When orthorhombic Ba₂Ac₂O₄IBr (Amm2) is calculated with LDA (remark: doubtful: it includes the strain energy of another functional's geometry), the excess enthalpy over a mechanical mixture of I4mm BaAcO₂I and I4mm BaAcO₂Br is 3.739 meV/atom.